| compound | symmetry | case | functional | remark | result |
|---|---|---|---|---|---|
| rutile TiO2 | P4_2/mnm | Re on the Ti site, total magnetic moment 2 μB for q = +1 and 3 μB for q = 0, metastable configuration at q = +1 | r2SCAN | depends on the cell's size; the host also self-traps holes; such energies were too low in their lab check | vertical emission energy for radiative capture of a hole by the defect in charge state 0 1.07 eV |
| CoSi | P2_13 | P interstitial, host Si forced off its site and replaced there by P, exposed to 1 bar P2 gas, compound formation suppressed | r2SCAN | not checked against measurements | log10 of the equilibrium concentration of dissolved P in atoms per host atom at 100 °C -72.1; log10 of the equilibrium concentration of dissolved P in atoms per host atom at 400 °C -42.0; log10 of the equilibrium concentration of dissolved P in atoms per host atom at 800 °C -28.0 |
| amorphous Sc2O3 network | - | reaction Sc-O + HF → Sc-F + H-O of one molecule with one Sc-O bond, low-product bond of 2.11 Å, the attacked Sc in 6-fold O coordination, the leaving O in 4-fold Sc coordination at 101°, 104° and 113° to the bond | r2SCAN on r2SCAN+rVV10 geometries | the same calculation in r2SCAN+rVV10 missed its lab check on reaction energies; a learned potential made the glass; other bonds change too; the search is unsure in glasses with a metal; the molecule falls apart with no barrier; the attacked bond doesn't fully break | net reaction energy E_rxn (reference: molecule in vacuum and empty glass matrix, negative values favorable) -1.76 eV |
| clean m-ZrO2(-111) | - | W atom (bonded to 6 C) of intact adsorbed W(CO)6, surface concentration Γ = 0.75 nm⁻² | PBEsol ΔSCF on r2SCAN+rVV10 geometries | its lab check passed, but had no case like this; its calibration, in a metal, may not carry over; less sure for a transition metal in a compound | W 4f7/2 binding energy (referenced to the vacuum level of the adsorbate-free surface, calibrated to one measured line) 36.29 eV |
| the aqueous cleavage of the Si-Si bond of SiF3-Si(SiH3)(GeH3)2 (a cluster model of SiGe) by water | - | 3 further explicit waters, in pure water, an alternative to the lowest path found, associative path | ωB97M-V/C-PCM//B3LYP-D4 | this method missed its lab check | activation free energy at 25 °C (largest rise from the reactants or any earlier minimum) 93.8 kJ mol⁻¹ |
| GaN | - | F–Mg complex (F_{i}–Mg_{Ga}), charge 0, Cs symmetry, local vibrational mode: the 6th highest of 6, in a phonon gap | r2SCAN | - | fractional contribution of the defect's magnesium atom to the kinetic energy of the mode 0.40; fraction of the mode's kinetic energy on a nearby Ga atom (larger contribution of 2 such atoms) 0.09; normalised kinetic energy distribution (KED) weight of the Ga atom contributing less to the mode out of 2 nearby 0.07; modal KE fraction (N neighbour, 2.02 Å from defect Mg) 0.04; kinetic energy fraction of the mode localized on a Ga neighbor at 2.70 Å from the defect Mg 0.04; modal KE fraction (N neighbour, 1.98 Å from defect Mg) 0.02 |
| Cl-adsorbed AlN(10-10) (θ = 8.6 Cl/nm², initially adsorbate-free surface) | - | cell area 0.93 nm² | r2SCAN+rVV10 | a rebuilt layer, which a real surface needn't reach; from a provisional projection | average Al-N back-bond ICOHP before surface modification (bonds that stay intact, surface Al that receives 2 added Cl) -6.07 eV; final-state average ICOHP of the unbroken back bonds to N of surface Al atoms having 2 added Cl neighbours -5.01 eV |
| in-diffusion of N at Si/Ti-terminated C54-TiSi2(131) | - | axes a < b < c, 1.4 N atoms/nm², from its most stable site up to 2.15 Å deep to that 2.15 to 4.3 Å deep | r2SCAN+rVV10 on rescaled rev-vdW-DF2 geometries | not checked against measurements; not the effective barrier, as the route passes a lower minimum that would trap the atom | energy of the saddle point relative to the starting site, without zero-point energy 1.39 eV |
| Cl on O's site in amorphous In-Zn oxide (In:Zn = 1:5) | - | mean over sites | HISS | a learned potential made the glass; not checked against measurements; the sites that gave a value needn't be typical | V_O filling energy per ½Cl2 (charge 0 vacant, +1 occupied, εF at the CBM, negative if energy is released) -2.36 eV; V_O filling energy per ½Cl2 (charge +2 vacant, +1 occupied, εF at the CBM, negative if energy is released) -2.71 eV |
| IrH(PF3)4* dissociation into IrH(PF3)3* and PF3* on Ir(111) with 5.6 preadsorbed NH per nm² | - | A = 1.61 nm² | rev-vdW-DF2 | this method missed its lab check on clean surfaces' barriers; the layer has a lower arrangement that the search missed; the barrier may be too high, as the path starts above the reactants' lowest state; the layer rearranges into a higher form than its reference, and a lower one may exist; the search may have missed a lower arrangement of the layer; a lower path, on which other bonds change too, may exist; only an estimate, as no saddle converged | Ea from the adsorbed reactant 0.73 eV; transition-state level on the energy profile, with the gas-phase reactant as zero -0.04 eV |
| HCOO(ad) on a Mo(110) slab preloaded with 2.3 acac ligands per nm² | - | 1.75 nm² cell, acac: acetylacetonate | RPBE//rev-vdW-DF2 | the same calculation in rev-vdW-DF2 missed its lab check on clean surfaces; the layer has a lower arrangement that the search missed; the clean surface's cell may differ in width | shift in adsorption energy vs. the clean surface (positive if weaker) 0.73 eV |
| (101) surface of α-cristobalite SiO2 with 4.9 Q³ silanols/nm² | - | band of the bend of OH bonded to Si (mixed with the Si-O stretch of OH bonded to Si; motion of the slab's own bonds; one mode per cell) at the reacting site before the step O-H* + Hf(MeCp)2Me(OMe) → O-Hf(MeCp)2(OMe)* + CH4, simulation cell of 1.6 nm² | PBEsol | not checked against measurements | infrared intensity per cell for polarization perpendicular to the surface 11 km/mol |
| amorphous In-Ga-O with In:Ga = 2:1 | - | In atom (with a share of the trapped electrons; neighbours O at 2.17, 2.19, 2.24 and 2.30 Å; nearest metal In at 2.86 Å; 5.88 Å from the defect) at interstitial H (charge -1; as a hydroxyl; nearest metals In at 2.6 Å, In at 2.6 Å, In at 2.8 Å, In at 2.9 Å and In at 3.3 Å) | LAK on r2SCAN geometries | such values missed their lab check, which had only other elements; a learned potential made the glass; metals trap two of the electrons, and in HSE06 such forms are almost never as stable as charge +1; the sign means little, as η is near 1 | nuclear quadrupole interaction constant C_Q(¹¹⁵In) -240 MHz; electric field gradient asymmetry parameter 0.85 |
| adsorbed Ti atom on free-standing monolayer 2H-WSe2 under 2% biaxial compressive strain | - | - | rev-vdW-DF2 | such values missed their lab check | double donor level (+2/+1) above Ev -0.37 eV; double donor level (+2/+1) below Ec 1.92 eV; (+2/+1) transition level referenced to vacuum -5.61 eV |
| θ-Al2O3 | C2/m | Mg on Al's site next to Si on Al's site, charge -1, spin 1/2, on the Al site with 4 O at a mean 1.77 Å and the Al site with 6 O at a mean 1.93 Å, about C1 symmetry, nucleus: Si with 4 O at 1.68 to 1.77 Å, part of the defect and with the most spin | HSE06 | this charge is never the stable one | net spin within the atom's Voronoi cell 0.377 electrons; Ns↑ − Ns↓ in the atom's PAW sphere 0.070 electrons; spin-up minus spin-down p occupation in the atom's PAW sphere 0.091 electrons; integrated d spin density inside the atomic PAW sphere 0.033 electrons |
| aqueous-phase Si–H bond scission by H2O with NH3 assistance in the Si model cluster Si(SiH3)F2-H | - | with 3 extra explicit water molecules and 1 M etchant, via an associative route | r2SCAN-D4/SMD//B3LYP-D4 | this method missed its lab check | activation free energy at 25 °C (largest rise from the reactants or any earlier minimum) 39.8 kJ mol⁻¹; log10 of the pseudo-first-order Eyring rate constant per bond in s⁻¹ at 25 °C and 1 mol/L etchant 5.8 |
| Σ5 (210)[001] symmetric tilt coincidence-site-lattice boundary in CsCl-type NiAl with Co occupying the Ni site | - | one impurity atom per 0.73 nm² | r2SCAN | not checked against measurements; the host has moments that may be an artifact | change in Griffith work of interfacial separation per solute atom (Rice-Wang, negative if embrittling), solute at the energetically preferred site on either fracture surface -0.06 eV; change in work of separation per unit area (solute at its most stable site on either fracture surface) -0.01 J/m²; fracture-surface segregation energy, lowest over the sites of both surfaces, relative to substitutional solute in bulk NiAl (negative = attractive) -0.04 eV |
| hydroxylated rutile SnO2(110) with 4.7 terminal OH and 4.7 μ-OH per nm² | - | reaction O-H* + SnMe4 → O-SnMe3* + CH4 (first ligand exchange), surface supercell of 1.29 nm² | RPBE//r2SCAN+rVV10 | r2SCAN+rVV10 missed its lab check on barriers; sensitive to the slab's thickness | activation energy from the adsorbed state 1.54 eV; transition-state energy relative to the separated reactants 1.89 eV; Eb,rev referenced to the adsorbed products 1.88 eV; effective energy barrier including the desorption step (largest climb from any state to any later state) 1.89 eV |
| ordered Hf0.5Zr0.5O2 | Pc | O–O complex (O_{i}–O_{i}), polar orthorhombic phase, Hf and Zr in alternate (001) planes, charge +2, at a 3-fold site of O, C1 symmetry, local vibrational mode: the 3rd highest of 3, mainly a stretch of O-O | HSE06 at r2SCAN's lattice | its lab check passed, but had no case like this; the structure may be metastable in r2SCAN | harmonic mode frequency ω (96-site supercell, Brillouin zone sampled at one point) 989 cm⁻¹ |
| GaAs | - | H–N complex (H_{i}–N_{As}), total spin moment of 0 μB in the +1 charge state and 1 μB in the 0 charge state | DD-r2SCAN | from an extrapolated curve; such barriers missed their lab check, and real ones can be far lower | classical barrier to electron trapping by the defect in charge state +1, from configuration-coordinate curves 0.00 eV; hole capture barrier Eb (classical, CCD, initial charge state q = 0) 0.21 eV |
| monoclinic HfO2 | - | Zr–Nb complex (Zr_{Hf}–Nb_{Hf}), charge -1, spin 1, about C1 symmetry, nucleus: Hf with 7 O at 2.06 to 2.25 Å, 3.39 Å from the atom with the most spin | HSE06 | - | net spin within the atom's Voronoi cell 0.006 electrons; integrated d spin density inside the atomic PAW sphere 0.005 electrons |
| silicon dangling bond with two O back-bonds and one Si back-bond near the SiO2/Si(111) interface | - | 1.4 Å into the amorphous SiO2 from interface 1, total charge 0, reaction: Si• + HF → Si-F + H | r2SCAN | one path at one site in one model; the released atom ends up bonded, not free; not checked against measurements | forward activation energy 0.11 eV |
| otherwise H-terminated Si(001)-(2×1) | - | reaction Br* + H* → HBr(g) (recombinative desorption) at facing atoms of two dimer rows (Si-Br and Si-H), simulation cell of area 2.36 nm² | r2SCAN+rVV10 | its k-points omit Γ, so the gap may be too wide | highest occupied level of the slab relative to the vacuum level before the reaction -5.48 eV; slab ε_LUMO referenced to the vacuum level (before reaction) -3.51 eV; E_HOMO − E_vac of the slab after the reaction step with any gaseous product removed -5.13 eV; slab LUMO energy relative to vacuum after the reaction step (any gaseous product removed) -3.90 eV |
| Ge(110) with a monolayer of H (one on each outermost Ge atom) | - | etch step (*Ge)(*GeH)2GeBr + HBr(g) → (*Ge)(*GeH)GeBr2 + *GeH2 (HBr breaking the Ge-Ge chain bond), in-plane cell area of 1.36 nm² | r2SCAN+rVV10 | - | d(Ge–Br) of the new bond in the product 2.38 Å; d(Ge–H) of the new bond in the product 1.55 Å |